1. ordered InGa0.5Al0.5O3 in R3, under 6 GPa: PBE+D3 average electron effective mass 0.23 m0
2. GaBP2 in P-6m2: r²SCAN (remark: doubtful: the gap is so narrow that the bands may be inverted) average electron effective mass 0.12 m0
3. ordered Ga0.5Al0.5As in P3m1: GGA-PBEsol average electron effective mass 0.07 m0
4. ordered Ba0.5Sr0.5Hf0.5Ti0.5O3 in Pmm2: DFT-LDA average electron effective mass 0.60 m0
5. ordered In0.5Ga0.25Al0.25N in Pm: GGA-PBE average electron effective mass 0.09 m0
6. ordered Hf0.5Ti0.5O2 in Cm, under biaxial strain of +3% in the (010) plane, other dimensions fixed: PW91 (remark: doubtful) average electron effective mass 6.47 m0
7. HfSi3O8 in Cmmm: GGA-PBEsol average electron effective mass 0.75 m0
8. Ga3AlN4 in Cm, on the lattice of In3AlN4: r²SCAN average electron effective mass 0.11 m0
9. ordered PbZr0.5Ti0.5O3 in P4/mmm, under 5 GPa: DFT-LDA (remark: doubtful) average electron effective mass 0.68 m0
10. Si2GeO6 in C222, -2% biaxial strain in the (010) plane: PBE+D3(BJ) average electron effective mass 0.55 m0
11. ordered InTe0.25Se0.375S0.375 in Pm: PBE+D3(BJ) average electron effective mass 0.10 m0
12. ordered Hf0.5Zr0.5S1.5Se0.5 in P3m1: DFT-LDA (remark: doubtful: the gap is so narrow that the bands may be inverted) average electron effective mass 0.48 m0
13. BaSrIn2O5 in Cc: GGA-PBE average electron effective mass 0.27 m0
14. Ga2TiO5 in C2/c, +1.6% uniaxial strain along [010]: GGA-PBE average electron effective mass 1.26 m0
15. ordered BeCdSe1.5Te0.5 in Pmm2: GGA-PBE average electron effective mass 0.13 m0
16. Sr2PbSnF8 in P4mm, in the Ba2PbSnF8 lattice: DFT-LDA average electron effective mass 0.69 m0
17. YSc2In2N5 in Imm2, (001) biaxial strain, ε = -2%: GGA-PBEsol average electron effective mass 0.27 m0
18. SnSi5 in P21/m, under biaxial strain of +2% in the (001) plane, other dimensions fixed: r²SCAN average electron effective mass 0.34 m0
19. ordered W0.25Mo0.75S2 in P-6m2: PBE+D3(BJ) average electron effective mass 0.58 m0
20. Mg2ZnO3 in P-3m1, +1.6% strain along [0001], no Poisson relaxation: GGA-PBEsol average electron effective mass 0.30 m0
21. LiPb2O6I in Fm-3m: TPSS average electron effective mass 0.83 m0
22. Rb2PbCdCl6 in P4/mmm: GGA-PBEsol average electron effective mass 0.38 m0
23. B6N5P in Cm, under biaxial strain of +2% in the (010) plane, other dimensions fixed: r2SCAN+D3(BJ)-ATM average electron effective mass 0.47 m0
24. InSc2BN4 in Cm, (010) biaxial strain, ε = -1.5%: r²SCAN average electron effective mass 0.22 m0